1. Ba3LaIrO6 (space group R-3c), p-type transport: r2SCAN with spin–orbit coupling (remark: The holes are so heavy that they may hop rather than move in bands, which the calculation assumes) S (900 K, doping 1e+18 cm⁻³) 784 μV K⁻¹, S (900 K, doping 1e+19 cm⁻³) 593 μV K⁻¹, S (900 K, doping 1e+20 cm⁻³) 394 μV K⁻¹, S (900 K, doping 1e+21 cm⁻³) 190 μV K⁻¹
2. strontium orthoborate (Sr3(BO3)2) (space group R-3c), n-type conduction: HSE06 with spin–orbit coupling S (900 K, doping 1e+18 cm⁻³) -542 μV K⁻¹, S (900 K, doping 1e+19 cm⁻³) -345 μV K⁻¹, S (900 K, doping 1e+20 cm⁻³) -162 μV K⁻¹
3. Ag3O (space group P-31m), p-type transport: r2SCAN with spin–orbit coupling (remark: The undoped crystal's own electrons and holes change the coefficient by 10 μV/K or more up to 10²¹ per cm³ at 300 K, up to 10²¹ at 600 K and up to 10²¹ at 900 K, and the second set's often at heavier doping and lower temperature too. Those values, of which some even have their sign reversed, hang on the overlap, and on giving electrons and holes the same relaxation time. r2SCAN can close a real gap. HSE06 gives these bands no gap) S (900 K, doping 1e+18 cm⁻³) -19 μV K⁻¹, S (900 K, doping 1e+19 cm⁻³) -18 μV K⁻¹, S (900 K, doping 1e+20 cm⁻³) -16 μV K⁻¹, S (900 K, doping 1e+21 cm⁻³) 6 μV K⁻¹
4. chalcopyrite InGaP2 (space group I-42d), p-type transport: HSE06 with spin–orbit coupling S (900 K, doping 1e+18 cm⁻³) 679 μV K⁻¹, S (900 K, doping 1e+19 cm⁻³) 481 μV K⁻¹, S (900 K, doping 1e+20 cm⁻³) 288 μV K⁻¹, S (900 K, doping 1e+21 cm⁻³) 118 μV K⁻¹
5. KAs4O6Br (space group P6/mmm), p-type transport: HSE06 with spin–orbit coupling S (900 K, doping 1e+18 cm⁻³) 734 μV K⁻¹, S (900 K, doping 1e+19 cm⁻³) 536 μV K⁻¹, S (900 K, doping 1e+20 cm⁻³) 338 μV K⁻¹, S (900 K, doping 1e+21 cm⁻³) 143 μV K⁻¹
6. Hf2TlC (space group P6_3/mmc), p-type transport: r2SCAN with spin–orbit coupling (remark: The undoped crystal's own electrons and holes change the coefficient by 10 μV/K or more up to 10²¹ per cm³ at 300 K, up to 10²¹ at 600 K and up to 10²¹ at 900 K, and the second set's often at heavier doping and lower temperature too. Those values hang on the overlap, and on giving electrons and holes the same relaxation time. r2SCAN can close a real gap. HSE06 gives these bands no gap) S (900 K, doping 1e+18 cm⁻³) 16 μV K⁻¹, S (900 K, doping 1e+19 cm⁻³) 16 μV K⁻¹, S (900 K, doping 1e+20 cm⁻³) 16 μV K⁻¹, S (900 K, doping 1e+21 cm⁻³) 17 μV K⁻¹
7. BaAgScSe2S (space group Cmcm), holes: HSE06 with spin–orbit coupling S (900 K, doping 1e+18 cm⁻³) 624 μV K⁻¹, S (900 K, doping 1e+19 cm⁻³) 427 μV K⁻¹, S (900 K, doping 1e+20 cm⁻³) 243 μV K⁻¹, S (900 K, doping 1e+21 cm⁻³) 106 μV K⁻¹
8. CaInF5 (space group C2/c), n-type conduction: HSE06 with spin–orbit coupling S (900 K, doping 1e+18 cm⁻³) -578 μV K⁻¹, S (900 K, doping 1e+19 cm⁻³) -381 μV K⁻¹, S (900 K, doping 1e+20 cm⁻³) -193 μV K⁻¹, S (900 K, doping 1e+21 cm⁻³) -60 μV K⁻¹